DFT results

* sixfold-coordinated site on GaF<sub>3</sub>(01-12), reaction GaBr* + 2 F* → Ga vacancy + GaF2Br(g) at a top Ga atom (originally bonded to 6 F), 2.01 nm² surface cell: rev-vdW-DF2//r²SCAN+rVV10 (remark: not checked against measurements) energy to desorb the etch product 3.42 eV
* SnF<sub>4</sub>(001) slab, reaction Sn(SCH3)* + 3 F* → Sn vacancy + SnF3(SCH3)(g) at a top Sn atom (originally bonded to 6 F), 1.65 nm² surface cell: r²SCAN+rVV10 (remark: not checked against measurements) energy to desorb the etch product 4.66 eV
* FeF3(01-12) at its fivefold site, reaction Fe(hfac)3* → Fe vacancy + Fe(hfac)3(g) at a top Fe atom (originally bonded to 5 F), 1.33 nm² cell: HSE06-D3(BJ)//r²SCAN+rVV10 (remark: not checked against measurements; a state may be metastable; another spin state is close in energy; crowded by its periodic images) energy to desorb the etch product 1.69 eV
* CaF<sub>2</sub>(111) slab, reaction Ca(CO)2* + 2 F* → Ca vacancy + CaF2(CO)2(g) at a top Ca atom (originally bonded to 7 F), 1.52 nm² surface cell: HSE06-D3(BJ)//r²SCAN+rVV10 (remark: not checked against measurements; a state may be metastable) energy to desorb the etch product 3.25 eV
* ZnF<sub>2</sub>(110) slab, reaction Zn(CF3COO)2* → Zn vacancy + Zn(CF3COO)2(g) at a top Zn atom (originally bonded to 5 F), 1.65 nm² surface cell: r²SCAN+rVV10 (remark: not checked against measurements; a state may be metastable) energy to desorb the etch product 4.30 eV
* CoCl<sub>2</sub>(10-14) carrying one additional CoCl<sub>2</sub> formula unit, reaction Co(NMe3)* + 2 Cl* → CoCl2(NMe3)(g) at the added Co atom (originally bonded to 4 Cl), 1.49 nm² surface cell: ωB97M-V//r²SCAN+rVV10 (remark: not checked against measurements) energy to desorb the etch product 2.18 eV
* CdF<sub>2</sub>(111) slab, reaction Cd(TMEDA)* + 2 F* → Cd vacancy + CdF2(TMEDA)(g) (TMEDA = tetramethylethylenediamine) at a top Cd atom (originally bonded to 7 F), 1.50 nm² surface cell: RPBE//r²SCAN+rVV10 (remark: not checked against measurements) energy to desorb the etch product 1.12 eV
* LaCl3(10-10), reaction La(CF3COO)2* + Cl* → La vacancy + LaCl(CF3COO)2(g) at a top La atom (originally bonded to 8 Cl), 1.96 nm² cell: rev-vdW-DF2//r²SCAN+rVV10 (remark: not checked against measurements) energy to desorb the etch product 4.57 eV
* clean MgO(100) slab, reaction Mg(OiPr)2* + 2 H* (on O) → Mg vacancy holding 2 H + Mg(OiPr)2(g) at a top Mg atom (originally bonded to 5 O), 1.41 nm² surface cell: rev-vdW-DF2//r²SCAN+rVV10 (remark: not checked against measurements; a state may be metastable) energy to desorb the etch product 3.74 eV
* fluorinated monoclinic HfO2(-111), with 18.3 F per nm², reaction HfH2* + 2 F* → Hf vacancy + HfH2F2(g) at a top Hf atom (originally bonded to 6 F; already out on the surface, 6.3 Å from its lattice site), in a rebuilt form of the surface, 1.31 nm² cell: ωB97M-V//r²SCAN+rVV10 (remark: not checked against measurements; includes a rearrangement of the surface; the surface has many rebuilt forms, and lower ones may exist; the surface is metastable, as it has a lower form) energy to desorb the etch product 2.59 eV
* ZrF<sub>4</sub> in the amorphous phase, reaction Zr(C2H5)4* → Zr vacancy + Zr(C2H5)4(g) at a top Zr atom (originally bonded to 6 F), 1.39 nm² surface cell: RPBE//r²SCAN+rVV10 (remark: not checked against measurements; one site of one small amorphous model) energy to desorb the etch product -0.13 eV
* SrF<sub>2</sub>(111) slab, reaction Sr(acnac)2* → Sr vacancy + Sr(acnac)2(g) (acnac = 4-iminopent-2-en-2-olate) at a top Sr atom (originally bonded to 7 F), 1.29 nm² surface cell: r²SCAN+rVV10 (remark: not checked against measurements) energy to desorb the etch product 5.02 eV